scalar-relativistic LDA predicts that an isolated pair of neutral Nb and La atoms (lowest electronic state found, spin-unrestricted) (remark: unlike r2SCAN's) has a N↑ − N↓ at 1.4 Å separation of 2, a N↑ − N↓ at 1.5 Å separation of 2, a N↑ − N↓ at 1.6 Å separation of 2, a N↑ − N↓ at 1.8 Å separation of 2 and a N↑ − N↓ at 2 Å separation of 2.

scalar-relativistic LDA predicts that an isolated system of one neutral zinc atom and one neutral rhodium atom (lowest electronic state found, unrestricted calculation) (remark: unlike r2SCAN's) has a N↑ − N↓ at 0.35 Å separation of 1 and a N↑ − N↓ at 0.45 Å separation of 1.

scalar-relativistic LDA gives an isolated system of one neutral palladium atom and one neutral lead atom (lowest electronic state found, unrestricted calculation) (remark: unlike r2SCAN's) a N↑ − N↓ at 0.6 Å separation of 2 and a N↑ − N↓ at 1.6 Å separation of 0.00.

scalar-relativistic r2SCAN predicts that an isolated system of one neutral rubidium atom and one neutral niobium atom (lowest electronic state found, unrestricted calculation) has a N↑ − N↓ at 0.3 Å separation of 2, a N↑ − N↓ at 0.35 Å separation of 0.00, a N↑ − N↓ at 0.4 Å separation of 0.00, a N↑ − N↓ at 0.45 Å separation of 0.00, a N↑ − N↓ at 0.5 Å separation of 2 and a N↑ − N↓ at 0.6 Å separation of 2.

scalar-relativistic r2SCAN gives an isolated pair of neutral Nb and Mo atoms (lowest electronic state found, spin-unrestricted) (remark: spin-contaminated, so the true ground state's may differ) a N↑ − N↓ at 0.4 Å separation of 1, a N↑ − N↓ at 0.45 Å separation of 1 and a N↑ − N↓ at 2 Å separation of 1.

scalar-relativistic r2SCAN predicts that an isolated pair of neutral Ge and Pb atoms (lowest electronic state found, spin-unrestricted) (remark: spin-contaminated, so the true ground state's may differ) has a N↑ − N↓ at 0.4 Å separation of 0.00 and a N↑ − N↓ at 0.45 Å separation of 0.00.

scalar-relativistic ωB97M-V predicts that an isolated pair of neutral Sc and Pb atoms (lowest electronic state found, spin-unrestricted) (remark: unlike r2SCAN's) has a N↑ − N↓ at 0.45 Å separation of 1, a N↑ − N↓ at 2.4 Å separation of 3 and a N↑ − N↓ at 2.6 Å separation of 3.

scalar-relativistic r2SCAN predicts that an isolated pair of neutral Cl and Cd atoms (lowest electronic state found, spin-unrestricted) has a N↑ − N↓ at 0.25 Å separation of 1, a N↑ − N↓ at 0.3 Å separation of 1, a N↑ − N↓ at 0.35 Å separation of 1, a N↑ − N↓ at 0.4 Å separation of 1, a N↑ − N↓ at 0.5 Å separation of 1 and a N↑ − N↓ at 0.6 Å separation of 1.

scalar-relativistic PBE0 predicts that an isolated system of one neutral cadmium atom and one neutral antimony atom (lowest electronic state found, unrestricted calculation) (remark: unlike r2SCAN's) has a N↑ − N↓ at 0.5 Å separation of 3.

scalar-relativistic MP2 gives an isolated system of one neutral sulfur atom and one neutral yttrium atom (lowest electronic state found, unrestricted calculation) (remark: unlike r2SCAN's) a N↑ − N↓ at 1.3 Å separation of 1.

scalar-relativistic LDA predicts that an isolated system of one neutral selenium atom and one neutral tungsten atom (lowest electronic state found, unrestricted calculation) (remark: unlike r2SCAN's) has a N↑ − N↓ at 2 Å separation of 2 and a N↑ − N↓ at 2.2 Å separation of 2.

scalar-relativistic CCSD(T) predicts that an isolated system of one neutral yttrium atom and one neutral tungsten atom (lowest electronic state found, unrestricted calculation) (remark: unlike r2SCAN's) has a N↑ − N↓ at 1.8 Å separation of 3.